| Compound | Space group | Method | n (E ∥ a) | n_b | n (E ∥ c) |
|---|---|---|---|---|---|
| Sr3GeSe4 | Pmm2 | r2SCAN | 2.780 | 2.501 | 2.455 |